{"compound": "SrSc3As3", "space_group": "P4/mmm", "method": "DFT-r2SCAN", "density [g/cm³]": 4.26, "energy above competing phases [meV/atom]": 89, "cohesive energy [eV/atom]": 4.54, "states at Fermi level [per eV per atom]": 0.39}
{"compound": "La2VO5", "space_group": "P21/c, #14", "method": "r2SCAN+U", "density [g/cm³]": 5.51, "energy above competing phases [meV/atom]": 29}
{"compound": "ZnNi2ZrO5", "space_group": "Pc, #7", "method": "r2SCAN+U", "density [g/cm³]": 6.18, "energy above competing phases [meV/atom]": 62}
{"compound": "PmTaBr8", "space_group": "P2/c", "method": "r2SCAN+rVV10", "density [g/cm³]": 4.87, "energy above competing phases [meV/atom]": 46}
{"compound": "Cr4Si3", "space_group": "R-3, #148", "method": "DFT-r2SCAN", "density [g/cm³]": 5.64, "energy above competing phases [meV/atom]": 162, "cohesive energy [eV/atom]": 4.06, "states at Fermi level [per eV per atom]": 0.45}
{"compound": "Na4MoSe5", "space_group": "P1", "method": "DFT-r2SCAN", "density [g/cm³]": 3.63, "energy above competing phases [meV/atom]": 51, "cohesive energy [eV/atom]": 3.21}
{"compound": "La2NiSnS6", "space_group": "P21/c", "method": "r2SCAN+rVV10", "density [g/cm³]": 4.99, "energy above competing phases [meV/atom]": 57, "cohesive energy [eV/atom]": 5.03}
{"compound": "K8MnGa4Al3O16(OH)4", "space_group": "P1", "method": "DFT-r2SCAN", "density [g/cm³]": 2.95, "energy above competing phases [meV/atom]": 33, "cohesive energy [eV/atom]": 4.48}
{"compound": "TaZn", "space_group": "R-3m", "method": "DFT-r2SCAN", "density [g/cm³]": 13.21, "energy above competing phases [meV/atom]": 0, "cohesive energy [eV/atom]": 4.86, "states at Fermi level [per eV per atom]": 0.37}
{"compound": "IrIBr2", "space_group": "C2/m", "system": "no spin", "method": "r2SCAN+rVV10", "density [g/cm³]": 7.02, "cohesive energy [eV/atom]": 3.33}
{"compound": "Co3Ni3Cu", "space_group": "P4/nmm", "method": "DFT-r2SCAN", "density [g/cm³]": 9.20, "energy above competing phases [meV/atom]": 27, "cohesive energy [eV/atom]": 4.57, "states at Fermi level [per eV per atom]": 0.73}
{"compound": "CaFeScO4", "space_group": "Pnma, #62", "method": "r2SCAN+U", "density [g/cm³]": 4.32, "energy above competing phases [meV/atom]": 19}
{"compound": "MgNb", "space_group": "Cmme, #67", "method": "DFT-r2SCAN", "density [g/cm³]": 4.93, "energy above competing phases [meV/atom]": 53, "cohesive energy [eV/atom]": 4.02, "states at Fermi level [per eV per atom]": 0.76}
{"compound": "Li6TiSi", "space_group": "P4/nmm, #129", "method": "DFT-r2SCAN", "density [g/cm³]": 1.32, "energy above competing phases [meV/atom]": 95, "cohesive energy [eV/atom]": 2.48, "states at Fermi level [per eV per atom]": 0.48}
{"compound": "YMnO2(BO3)", "space_group": "P-1, #2", "method": "r2SCAN+U", "density [g/cm³]": 4.50, "energy above competing phases [meV/atom]": 35}
{"compound": "Fe2Ga2Ge3", "space_group": "I4/mmm, #139", "method": "DFT-r2SCAN", "density [g/cm³]": 7.39, "energy above competing phases [meV/atom]": 330, "cohesive energy [eV/atom]": 3.54, "states at Fermi level [per eV per atom]": 0.20}